Formula & Symmetry & Case & Method & Remark & Result \\
\hline
Ti in place of one Ir atom 0.3 Å below the Al/Ir-terminated IrAl(110) surface & - & - & RPBE on rescaled rev-vdW-DF2 geometries & the same calculation in rev-vdW-DF2 missed its lab check on pure metals & substitution energy (Ti taken from solid Ti, Ir returned to solid Ir) 0.39 eV; segregation energy (from the like site 4.4 Å deep, negative if this site is favored) -1.15 eV \\
the gas-phase dissociation PhNHMe⁺ → C7H8N (SMILES C[N]c1ccccc1) + H⁺ & - & parent molecule: N-methylaniline & ωB97M-V//ωB97X-D3(BJ) & not checked against measurements & dissociation energy at 0 K 9.92 eV \\
pair of neutral Sb and Te atoms in vacuum & - & unrestricted formalism, lowest electronic state obtained & scalar-relativistic r2SCAN & - & expectation value of S² (1.4 Å apart) 0.76; expectation value of S² (1.5 Å apart) 0.76; expectation value of S² (1.6 Å apart) 0.76; expectation value of S² (1.8 Å apart) 0.76; expectation value of S² (2 Å apart) 0.76; expectation value of S² (2.2 Å apart) 0.76 \\
bulk GaAs (F-43m) in which 3.7% of the arsenic sites are occupied by silicon (impurity density 8.1×10²⁰ cm⁻³) & - & periodic dopants in the neutral charge state, lattice vectors of the r2SCAN-relaxed undoped host & r2SCAN & - & mean linear lattice strain if the cell were freed -0.041 %; linear lattice strain per dopant density -0.50 Å³ \\
the gas-phase dissociation VO2(OH)⁺ → VO(OH) + O⁺ & - & - & ωB97M-V//ωB97X-D3(BJ) & not checked against measurements; unsure, as CCSD(T) disagrees; the double hybrid and the other functionals disagree & dissociation energy at 0 K 8.37 eV \\
the reaction cyclo[C(CH2CH3)CH2CH2CH2CH2CH]* → cyclo[C(CH2CH3)CH2CH2CH2CHCH]* + H* on Ru(10-11) & - & - & r2SCAN+rVV10//rev-vdW-DF2 & the same calculation in rev-vdW-DF2 missed its lab check & activation barrier from the adsorbed reactant 0.12 eV; energy of the transition state relative to the gas-phase reactant -1.88 eV \\
Cp/Rh(211) & - & simulation cell of 1.07 nm² in the surface plane & rev-vdW-DF2 & - & work function (0.9 per nm²) 4.51 eV; mean Bader charge per adsorbate (0.9 per nm²) -0.14 e; work function (1.9 per nm²) 4.09 eV; mean Bader charge per adsorbate (1.9 per nm²) -0.20 e; work function (2.8 per nm²) 3.91 eV; mean Bader charge per adsorbate (2.8 per nm²) -0.23 e \\
gaseous Zr(tBu)4 & - & - & PBE0-D3(BJ) & - & dipole moment 0.00 D; HOMO energy -6.26 eV; computed HOMO-LUMO gap 5.38 eV; zero-point energy 1256.3 kJ/mol; standard entropy at 298 K 704 J/(mol K); harmonic wavenumber of the strongest infrared band 2980 cm-1 \\
gaseous TiH2Cl2 & - & name: dichlorodihydridotitanium & CCSD(T)//ωB97X-D3(BJ) & not checked against measurements & vertical ionization energy 11.53 eV; adiabatic ionization energy (the cation is rearranged) 7.99 eV; vertical electron affinity 1.84 eV; adiabatic electron affinity 2.22 eV; anion vertical detachment energy 2.53 eV \\
α-cristobalite SiO$_{2}$(101) with 4.9 Q³ silanols/nm² & - & O atom (in C6H18N3O3Sn; bonded to 2 O) of the adsorbed product of the step O-Sn(NMe2)3* + O3 → O-Sn(NMe2)2(NMeCH2-OOOH)* (earlier: Sn(NMe2)4 binds at O-H and loses NMe2 as HNMe2), adsorbate coverage of 0.61 per nm² & r2SCAN ΔSCF on r2SCAN+rVV10 geometries & not checked against measurements; the product may have lower forms & initial-state part of the O 1s shift (relative to O bonded to 2 O in gaseous O3) -4.18 eV \\
diamond cubic Si & Fd-3m & interstitial Tc, in its lowest form at each charge & HSE06 & - & change in formation energy at a hydrostatic volume change of -1.5% (charge -1, Fermi level at the valence band top) -1 meV; change in formation energy at a hydrostatic volume change of +1.5% (charge -1, Fermi level at the valence band top) 2 meV; change in formation energy at -2% biaxial strain in the (001) plane in the most favourable orientation (charge -1, Fermi level at the valence band top) -115 meV; change in formation energy at -1% strain under uniaxial stress along [110] in the most favourable orientation (charge -1, Fermi level at the valence band top) -77 meV; change in formation energy at +1% strain under uniaxial stress along [110] in the most favourable orientation (charge -1, Fermi level at the valence band top) -42 meV \\
a-Si$_{3}$N$_{4}$ with an areal density of 4.3 per nm² for NH$_{2}$ and 4.3 per nm² for NH & - & (1-ethyl-1,4-cyclohexadiene)(ethylbenzene)ruthenium adsorbed on a full inhibitor layer of acetic acid (bound by AcOH + NH2* → C2H3O2* + NH3; 4.3 per nm²), less one molecule per cell,, lateral cell area 1.16 nm², under 10 Pa of gas & transition-state theory on rev-vdW-DF2//r2SCAN+rVV10 & not checked against measurements; crowded by its periodic images; one patch of a glass that a learned potential made; the slab has a lower form; with estimated vibrations & log10 of the equilibrium fractional coverage by the intact molecule, ignoring reactions (250 °C) -7.7 \\
AlN & P6$_{3}$mc & periodically ordered alloy containing 1 Cd_Al per 8 Al lattice sites, wurtzite phase, neutral Al$_{7}$CdN$_{8}$ cell with P3m1 symmetry, under uniaxial tensile stress in the [0001] direction & PBEsol & - & true tensile stress (at 1% tensile strain) 2.44 GPa; true tensile stress (at 2.5% tensile strain) 6.14 GPa; true tensile stress (at 5% tensile strain) 13.1 GPa; true tensile stress (at 7.5% tensile strain) 20.5 GPa; true tensile stress (at 10% tensile strain) 27.2 GPa; true tensile stress (at 12.5% tensile strain) 32.3 GPa \\
pristine TiN(100) & - & reaction H2 → H* + H* (on the surface's metal atoms), lateral cell area: 1.16 nm² & optB88-vdW//r2SCAN+rVV10 & not checked against measurements & reaction energy (from the separated reactants to the adsorbed products) 0.52 eV \\
the reaction CH2CC(O)CCHCHC* → CHCC(O)CCHCHC* + H* on Ir(111) & - & - & optB88-vdW//rev-vdW-DF2 & not checked against measurements & reaction energy (each species adsorbed separately) -0.11 eV \\
near-interface Ga dangling bond backed by three As, HfO$_{2}$ on GaAs(110) & - & distance into GaAs from interface 1: 0.9 Å (upper (110) face of GaAs, HfO$_{2}$ overlayer) & HISS & one site in one model; shallow levels aren't counted & stable charge with the Fermi level at the VBM of GaAs 1 e; stable charge with the Fermi level at the CBM of GaAs -1 e \\
the reaction SiH2Cl* → SiHCl* + H* on Mo(321) & - & - & optB88-vdW//rev-vdW-DF2 & not checked against measurements & reaction energy (each species adsorbed separately) -0.41 eV \\
interstitial F in amorphous Ga-Zn oxide (Ga:Zn = 5:1) & - & at a site where it rests at charge -1 as a fluoride ion, with F bonded to Ga at 1.98 Å, Ga at 2.06 Å, Fermi level at the conduction band minimum, against ½F2 & r2SCAN & a learned potential made the glass; not checked against measurements; one site in one model & formation energy (charge -1) -3.25 eV \\
gas-phase ion-pair formation e⁻ + C6F14 → n-C3F7⁺ + n-C3F7⁻ + e⁻ & - & parent molecule: perfluorohexane & B2GP-PLYP-D3(BJ)//ωB97X-D3(BJ) & not checked against measurements & thermochemical threshold energy at 0 K 10.75 eV \\
amorphous Ga2O3 & - & O atom (neighbours Ga at 1.83 Å (which has 3 O), Ga at 1.85 Å (4 O), Ga at 1.85 Å (4 O); 3.69 Å from the defect) at an O vacancy holding one H (charge 0; as H on metal; the missing O was bonded to 3 Ga; nearest metals Ga at 1.7 Å, Ga at 1.8 Å, Ga at 2.4 Å, Ga at 3.0 Å and Ga at 3.2 Å) & HSE06 on r2SCAN geometries & not checked against measurements; a learned potential made the glass; this form is never the stable one in HSE06 & isotropic ¹⁷O hyperfine coupling -50.0 MHz; principal ¹⁷O hyperfine value (smallest in size) -34.6 MHz; principal ¹⁷O hyperfine value (middle in size) -34.7 MHz; principal ¹⁷O hyperfine value (largest in size) -80.9 MHz \\
pristine NiAl(110) & - & O atom (bonded to C and Si) of intact adsorbed Si(OEt)4, adsorbate coverage of 1.08 per nm² & r2SCAN on r2SCAN+rVV10 geometries & partly dissociated, with a bond stretched by over 18%; the hole is probably overscreened in this small cell & Bader charge of O (with the core hole, counting its charge) -0.80 e; adsorbate's gain of Bader electrons with the core hole (which overstates the charge transfer) 0.58 \\
bismuth- and fluorine-doped TiO$_{2}$ of the α-PbO$_{2}$ type (1 Bi in place of titanium and 1 F in place of oxygen in 8 formula units) & - & stress-free, lowest-energy arrangement identified & LDA & the same calculation in r2SCAN+rVV10 missed its lab check; the α-PbO2-type cell is partly reconstructed; these methods wrongly put other TiO2 phases below rutile; the α-PbO2-type cell's phonons weren't tested & energy relative to the rutile phase -40.8 meV per formula unit \\
amorphous indium gallium zinc oxide with an atomic ratio of In:Ga:Zn = 10:1:1 & - & O atom (neighbours Zn at 1.94 Å (which has 4 O), Ga at 1.99 Å (5 O), In at 2.19 Å (6 O), In at 2.37 Å (6 O); 1.52 Å from the defect) at an O vacancy (charge +2; the missing O was bonded to 3 In and 1 Zn; nearest metals Zn at 2.1 Å, In at 2.2 Å, In at 2.3 Å, In at 2.3 Å and Ga at 3.4 Å), 1 eV broadening, energies calibrated against the measured ZnO peak & LAK with a full core hole on r2SCAN geometries & such values missed their lab check; a learned potential made the glass & onset of the O K-edge absorption (where the cross-section reaches 0.25 Mb) 532.10 eV; centroid of the O K-edge absorption (over 528 to 548 eV) 538.40 eV; peak energy of the O K-edge absorption (1st of 2 peaks) 534.4 eV; peak energy of the O K-edge absorption (2nd of 2 peaks) 539.6 eV \\
low-density non-crystalline InGaZnO$_{4}$ (mass density 4.75 g/cm³) & - & O atom (bonded to 2 In and 1 Ga; 2.07 Å from the defect) at an O vacancy (charge +2; the missing O was bonded to 2 In and 1 Ga; nearest metals In at 1.9 Å, In at 2.5 Å, Ga at 2.7 Å, Ga at 3.4 Å and In at 3.8 Å) & r2SCAN & not checked against measurements; a learned potential made the glass; without the cell's charged background, about 0.2 eV higher per unit of positive charge; with the core hole its sign may differ & initial-state O 1s binding-energy shift (relative to its element's mean in the defect-free film) 0.64 eV; initial-state O 1s binding-energy shift (relative to the same atom without the defect) 0.57 eV \\
C & Fd-3m & tensile axis ∥ [110], all other σ$_{ij}$ = 0 & r2SCAN & - & distance between the C-C neighbours that the load stretches most (at 12.5% tensile strain) 1.670 Å; distance between the C-C neighbours that the load stretches most (at 15% tensile strain) 1.698 Å; distance between the C-C neighbours that the load stretches most (at 17.5% tensile strain) 1.727 Å \\
polar orthorhombic HfO$_{2}$ (space group 29) with cation-site Al at 6.25% and compensating O vacancies on 1.56% of the O sublattice & - & ε$_{biax}$ = -1%, (111) film, one Hf$_{30}$Al$_{2}$O$_{63}$ SQS, monodomain, axes: 1 long, 3 along P (P = 0 in fluorite) & PBEsol & not checked against measurements & elastic constant C11 358 GPa; elastic constant C22 397 GPa; elastic constant C33 399 GPa; elastic constant C23 137 GPa; elastic constant C13 117 GPa; elastic constant C12 146 GPa \\
gaseous VOBr & - & name: bromooxovanadium & ωB97X-D3(BJ) & - & harmonic wavenumber (mode 1 of 3 in ascending order) 78 cm-1; harmonic wavenumber (mode 2 of 3 in ascending order) 304 cm-1; harmonic wavenumber (mode 3 of 3 in ascending order) 1112 cm-1 \\
a-Si:H (10% H, H$_{12}$Si$_{108}$ cell) & - & reaction Si-Si + H2 → Si-H + H-Si of one molecule with one Si-Si bond, Si bonded to 4 Si is attacked and Si bonded to 4 Si leaves, its back bonds at 93°, 104° and 139° to the one 2.34 Å bond chosen for a low TS & rev-vdW-DF2 on r2SCAN+rVV10 geometries & barely checked against measurements; a learned potential made the glass; other bonds change too; probably about 0.2 eV too low, to judge by coupled cluster on molecules; the highest of 3 saddles & activation barrier (from the molecule's lowest state beside the bond) 0.70 eV \\
gas-phase reaction GeCl3(OH) → GeCl2(OH) + Cl & - & - & a collision-limit estimate on CCSD(T)//PBE0-D3(BJ) & not checked against measurements & log10 of an upper bound on the high-pressure rate constant in s⁻¹ (200 °C) -24.7; log10 of an upper bound on the high-pressure rate constant in s⁻¹ (300 °C) -17.4; log10 of an upper bound on the high-pressure rate constant in s⁻¹ (400 °C) -12.2 \\
Ir(SiH$_{3}$)(CO)$_{3}$⁻ formation through loss of neutral CO in DEA to gaseous Ir(SiH$_{3}$)(CO)$_{4}$ & - & - & PBE0-D3(BJ)//ωB97X-D3(BJ) & not checked against measurements & thermochemical threshold energy at 0 K -0.73 eV \\
substoichiometric polar Pca2_1 ZrO$_{2}$ with uncompensated oxygen vacancies occupying 1.56% of the O sublattice & - & monodomain (001) film under 0% biaxial epitaxial strain, Zr$_{32}$O$_{63}$ cell, long axis along 1, polarization (relative to fluorite) along 3 & r2SCAN+rVV10 & not checked against measurements & piezoelectric constant d33,f of a clamped film (along its normal) -5.21 pm/V \\
SiBr$_{4}$ adsorbed on hydroxylated m-HfO$_{2}$(-111), 2.3 terminal + 2.3 bridging OH nm⁻² & - & coverage 0.76 per nm², reacted: split into SiBr3 (on Hf and O) and Br (on Hf), 1 Br-Si bond opened & r2SCAN+rVV10 & not checked against measurements; other products may be lower & reactive adsorption energy from the gas (negative if exothermic) -2.81 eV \\